DFT results

[PBEsol] Au₃Ge₂(010) surface [P1̄], 21.0 Å thick film: density of states within about 0.2 eV of the Fermi energy = 0.363 states/eV per atom
[HSE06] orthorhombic perovskite YGaO₃(100) surface, 11.1 Å thick film: EA = 2.86 eV
[HSE06] LaO₂ [Immm], Zr_La defect, 1/10 substitution: energy of substitution = 1.60 eV
[PET-MAD-S 1.6 (machine-learned potential)] chalcopyrite ZnSiAs₂, Hg_Zn defect, 1/16 substitution: energy of substitution = 1.04 eV